First-principles data

Crystal & Symmetry & Case & Functional & Remark & Result \\
\hline
Sn$_{2}$SiGeO$_{8}$ & #71 & - & PBE & - & mean bond length at the Si site for 6-fold coordination 1.841 angstrom \\
MnFeTe$_{2}$ & #164 & - & PBEsol & - & elastic tensor component C$_{12}$ 54.47 GPa; elastic tensor component C$_{13}$ 48.36 GPa; elastic tensor component C$_{33}$ 124.8 GPa; elastic tensor component C$_{44}$ 54.70 GPa \\
CdZnTe2 & Cm & (010) surface, 6.6 Å film & PBEsol & - & E$_{vac}$ − E$_{VBM}$ 5.2 eV \\
LiPdAl$_{2}$ & #225 & manganese-for-lithium substitution, 1 in 8 & rSCAN & doubtful & substitution energy E$_{sub}$ 0.9 eV \\
Zn$_{2}$SSe & #186 & aluminum-for-zinc substitution (next to 1 S and 3 Se), 1 in 16 & r2SCAN & - & lattice constant a 3.925 angstrom; c-axis length 12.79 angstrom; average bond length at the dopant site (4 nearest neighbors) 2.377 angstrom; change in cell volume per atom 1.054 % \\
Ca$_{2}$F$_{3}$Cl & #160 & - & PET-MAD-S 1.6 (machine-learned potential) & - & E$_{f}$ -3.9 eV/atom \\
Na$_{2}$Bi$_{2}$S$_{3}$Te & #8 & (010) face, 6.3 Å film & PBE0@PBE & - & E$_{vac}$ − E$_{VBM}$ 5.4 eV \\
Co & - & (001) thin film, about 14 Å thick, with Ni for the outermost Co & PBE & - & net spin moment 1.4 μB per atom \\